Computed values

PBEsol run on FeCo3 (space group I4/mmm), (100) surface, 5.2 Å film finished: DOS near EF (about ±0.2 eV) = 1.191 states/eV per atom, spin polarization ratio near the Fermi energy = -70.37 %, largest atomic spin magnetic moment = 2.885 μ_B
HSE06 run on Zr2PbO2 (space group I4/mmm, No. 139), neutral vacancy on the lead sublattice (VPb), 25-atom cell finished: DOS near EF (about ±0.4 eV) = 0.349 states/eV per atom